r2SCAN+U shifted to the HSE06 gap predicts that Ba5Mn5O14 (Ama2) has an index of refraction for a-polarized light (589 nm) of 2.46, a refractive index along the b axis at 589 nm of 2.30 and a nc(589 nm) of 2.38.
r2SCAN shifted to the HSE06 gap predicts that the sodium silver strontium fluoride Na2AgSrF8 (No. 2) has an index of refraction at 589 nm along a principal axis tilted 37° from a of 1.97, a n (λ = 589 nm, E at 30° to b) of 2.25 and a refractive index at 589 nm nearly normal to the ab plane of 2.90.
r2SCAN shifted to the HSE06 gap + spin-orbit coupling gives Cs2PbCl3F (No. 71) an index of refraction for a-polarized light (589 nm) of 1.73, a refractive index along the b axis at 589 nm of 1.96 and a nc(589 nm) of 1.83.
r2SCAN+rVV10 shifted to the HSE06 gap gives MgCl2·4H2O (No. 60) an index of refraction for a-polarized light (589 nm) of 1.52, a refractive index along the b axis at 589 nm of 1.58 and a nc(589 nm) of 1.58.
r2SCAN shifted to the HSE06 gap gives the calcium silver fluoride Ca3Ag2F8 (No. 10) an index of refraction at 589 nm along a principal axis tilted 21° from a of 1.47, a refractive index along the b axis at 589 nm of 1.48 and a 589 nm refractive index for polarization 58° off the c-axis of 1.49.
r2SCAN shifted to the HSE06 gap + spin-orbit coupling gives WMoTe2Se2 (No. 156) an index of refraction at 589 nm for light polarized perpendicular to the c-axis of 4.98 and a nc(589 nm) of 3.71.
r2SCAN shifted to the HSE06 gap predicts that the copper niobium vanadium selenide Cu6NbVSe8 (No. 111) has an index of refraction at 589 nm for light polarized perpendicular to the c-axis of 3.24 and a nc(589 nm) of 3.22.
r2SCAN shifted to the HSE06 gap gives the samarium holmium yttrium nitride SmHoY2N4 (No. 10) an index of refraction at 589 nm along a principal axis tilted 34° from a of 2.90, a 589 nm refractive index for polarization 53° off the c-axis of 2.92 and a refractive index along the b axis at 589 nm of 2.92.
r2SCAN+U shifted to the HSE06 gap predicts that CuMg30NiO32 (P4/mmm) has an index of refraction at 589 nm for light polarized perpendicular to the c-axis of 1.67 and a nc(589 nm) of 1.68.
r2SCAN shifted to the HSE06 gap gives the calcium manganese nitride Ca2MnN3 (No. 2) an index of refraction at 589 nm along a principal axis tilted 13° from a of 2.69, a 589 nm refractive index for polarization 42° off the c-axis of 3.31 and a n (λ = 589 nm, E at 44° to b) of 3.48.
r2SCAN+rVV10 shifted to the HSE06 gap predicts that C13H15ClN2O6 (P21) has a refractive index along the b axis at 589 nm of 1.72, an index of refraction at 589 nm along a principal axis tilted 32° from a of 1.78 and a 589 nm refractive index for polarization 34° off the c-axis of 1.90.
r2SCAN+rVV10 shifted to the HSE06 gap predicts that Pb2TeBr2 (No. 164) has an index of refraction at 589 nm for light polarized perpendicular to the c-axis of 3.41 and a nc(589 nm) of 3.18.